GFN1-xTB (tight binding) predicts that In substituting for Ge (site 2 of 3) in Ge3Si in P-6m2 (16.7% In) has a calculated gap between filled and empty levels of 0.000 eV.
DFT (PBE) gives aluminum substituting for lead (site 1 of 2) in Pb4CdSe5 (lead cadmium selenide) in No. 139 (25% Al) a calculated gap between filled and empty levels of 0.000 eV.
PBE0 predicts that tin substituting for arsenic in anti-Ruddlesden–Popper Ca4As2O (10% Sn) has a calculated gap between filled and empty levels of 1.094 eV, a net spin moment of the cell of 1 μB and a largest spin moment on one atom of 0.287 μB.
DFT (PBE) predicts that a neutral germanium vacancy (site 4 of 5) in ordered Ge0.3125Si0.6875 in No. 6 (32-atom cell) (remark: doubtful: the cell, or its vacuum, may be too small for this result) has a calculated gap between filled and empty levels of 0.055 eV.
PBE+D3(BJ) gives InGa4AlSb6 (indium gallium aluminum antimonide) in No. 156 a calculated gap between filled and empty levels of 0.000 eV.
DFT (LDA) gives PbCdSeTe in No. 160 (under +3% of biaxial strain in the (0001) plane (on the ordered crystal's own axes)) a calculated gap between filled and empty levels of 0.000 eV.
r²SCAN+rVV10 predicts that neutral interstitial molybdenum in ordered MoS0.25Se1.75 in No. 6 (24-atom cell) has a calculated gap between filled and empty levels of 0.000 eV.
DFT (PBEsol) gives Cd2Mn3Te5 in Cm (remark: not the ground state) a calculated gap between filled and empty levels of 0.035 eV.
hybrid DFT (HSE06) gives a neutral thallium vacancy in TlAlPAs in No. 156 (36-atom cell) (remark: doubtful: the step to a band edge, which was taken from another method's bands, may not hold here) a calculated gap between filled and empty levels of 0.000 eV.
PBE0 gives bismuth substituting for molybdenum in 2H-molybdenum disulfide (1 in 8) (remark: doubtful: the moment doesn't fit the electron count, so bands are partly filled on this k-mesh) a calculated gap between filled and empty levels of 0.000 eV, a net spin moment of the cell of 0.502 μB and a largest spin moment on one atom of 0.122 μB.
PBE+D3 gives a neutral antimony vacancy in aluminum antimonide in No. 156 (under +1% of biaxial strain in the (0001) plane, 36-atom cell) a calculated gap between filled and empty levels of 0.000 eV.
WC predicts that In2CTe in No. 160 has a calculated gap between filled and empty levels of 0.000 eV.
PW91 predicts that Ga3Al3PSb5 in No. 156 has a calculated gap between filled and empty levels of 0.148 eV.
DFT (LDA) predicts that ordered In0.25Ga0.75As in No. 156 has a calculated gap between filled and empty levels of 0.000 eV.
DFT (PBEsol) predicts that antimony substituting for selenium in ordered CdSe0.5Te0.5 in No. 115 (25% Sb) has a calculated gap between filled and empty levels of 0.000 eV.
DFT (PBE) predicts that S substituting for N (next to 1 Ga and 3 In) in InGaN2 in R3m (12.5% S) has a calculated gap between filled and empty levels of 0.000 eV.
DFT (LDA) predicts that tin substituting for bismuth (site 3 of 3) in Bi3Sb3SeTe8 in No. 1 (1 in 6) has a calculated gap between filled and empty levels of 0.000 eV.
GFN1-xTB (tight binding) predicts that a 2D form of ordered Zr0.5Ti0.5Se2 has a calculated gap between filled and empty levels of 0.000 eV.
DFT (PBEsol) predicts that phosphorus substituting for selenium (site 3 of 3) in ordered ZnS0.5Se0.5 in No. 156 (11.1% P) has a calculated gap between filled and empty levels of 0.000 eV.
DFT (r2SCAN) gives iodine substituting for selenium (site 1 of 3) in a sheet of antimony selenide (16.7% I) a calculated gap between filled and empty levels of 0.385 eV.
DFT (PBE) gives Au substituting for Zn in ZnTlGaO4 in R3m (1 in 4) a calculated gap between filled and empty levels of 0.000 eV.
r²SCAN+rVV10 predicts that silicon substituting for antimony (site 3 of 5) in BiSb5Te6 in No. 156 (1 in 15) has a calculated gap between filled and empty levels of 0.000 eV.
hybrid DFT (HSE06) gives In3As2Sb in No. 1 (remark: doubtful: the step to a band edge, which was taken from another method's bands, may not hold here) a calculated gap between filled and empty levels of 0.063 eV.
DFT (r2SCAN) gives bismuth substituting for tellurium (next to 1 Cd and 3 Hg) in HgCd2STe2 in No. 156 (1 in 8) (remark: doubtful: the moment doesn't fit the electron count, so bands are partly filled on this k-mesh) a calculated gap between filled and empty levels of 0.000 eV.